{"compound": "CrNb2O9Sr3", "space_group": "No. 164", "method": "r2SCAN+U", "Cr local moment [μ_B]": 2.27, "Nb local moment [μ_B]": -0.19}
{"compound": "RhTaTiW", "space_group": "No. 99", "method": "DFT (r2SCAN)", "unscreened plasma energy of the conduction electrons [eV]": 3.58, "lowest of the three principal unscreened plasma energies [eV]": 2.46, "position of the lowest plasmon resonance [eV]": 13.43, "localized surface plasmon resonance quality factor −ε1/ε2 at 633 nm": 0.25, "fraction of incident sunlight absorbed by an opaque specimen [%]": 37, "T_vis of a 10 nm film [%]": 15}
{"compound": "Cu15Ga", "space_group": "No. 123", "method": "DFT (r2SCAN)", "n(Cu 3d) per atom summed over filled states": 9.8, "centroid of the occupied Cu 3d PDOS (EF = 0) [eV]": -3.12, "n(Ga 4s) per atom summed over filled states": 1.4, "centroid of the occupied Ga 4s PDOS (EF = 0) [eV]": -7.21, "n(Ga 4p) per atom summed over filled states": 2.8, "centroid of the occupied Ga 4p PDOS (EF = 0) [eV]": -4.28}
{"compound": "Ba2CuNi", "space_group": "No. 160", "method": "r2SCAN+rVV10", "remark": "metallic, and in good metals electrons carry most of the heat", "r²SCAN Wiedemann-Franz electronic thermal conductivity κel at 300 K [W/m·K]": 15, "B/G": 3.04, "longitudinal speed of sound [km/s]": 2.30, "transverse speed of sound [km/s]": 1.10, "Debye-averaged speed of sound [km/s]": 1.24, "Debye temperature [K]": 114, "minimum lattice thermal conductivity [W/m·K]": 0.24}
{"compound": "Ga4Ge3MgSr2", "space_group": "No. 115", "method": "DFT (r2SCAN)", "average Bader volume of Sr [Å³]": 20.3, "average Bader volume of Mg [Å³]": 7.7, "average Bader volume of Ga [Å³]": 24.0, "average Bader volume of Ge [Å³]": 26.7}
{"compound": "Na3Sn2TaSe6", "space_group": "C2/m", "system": "119Sn Mössbauer spectrum", "method": "r2SCAN+rVV10", "tin isomer shift referenced to SnO2 or CaSnO3 [mm/s]": 3.55, "quadrupole splitting ΔEQ of Sn [mm/s]": -0.11, "electric field gradient Vzz at Sn [×10²¹ V/m²]": 1.27, "ηQ(Sn)": 0.30}
{"compound": "Ag5Ba6Sn", "space_group": "No. 71", "method": "DFT (r2SCAN)", "n(Ba 5p) per atom summed over filled states": 6.0, "centroid of the occupied Ba 5p PDOS (EF = 0) [eV]": -14.32, "n(Ag 4d) per atom summed over filled states": 9.9, "centroid of the occupied Ag 4d PDOS (EF = 0) [eV]": -4.81, "n(Sn 5s) per atom summed over filled states": 1.8, "centroid of the occupied Sn 5s PDOS (EF = 0) [eV]": -6.70}
{"compound": "Cr5NiS8", "space_group": "No. 2", "method": "DFT (r2SCAN)", "bulk modulus B0 [GPa]": 84}
{"compound": "MgVPd2", "space_group": "P4/mmm", "method": "DFT (r2SCAN)", "formation enthalpy [eV/atom]": -0.44}
{"compound": "InSe2Zr", "space_group": "No. 12", "method": "r2SCAN+rVV10", "density of states at the Fermi level [per eV per atom]": 0.48}
{"compound": "YScIr4", "space_group": "F-43m", "method": "DFT (r2SCAN)", "ε2 at 3 eV excluding the intraband (Drude) term": 13, "ε2 at 5 eV excluding the intraband (Drude) term": 7.2}
{"compound": "Cu2La2O11Ra2Ti2", "space_group": "No. 123", "method": "r2SCAN+U", "electric field gradient Vzz at Ra [×10²¹ V/m²]": 7.83, "ηQ(Ra)": 0.00, "electric field gradient Vzz at Cu [×10²¹ V/m²]": -9.94, "ηQ(Cu)": 0.00, "Cu quadrupolar coupling magnitude [MHz]": 52.9, "highest zero-field quadrupole resonance frequency of the Cu nuclei [MHz]": 26.4}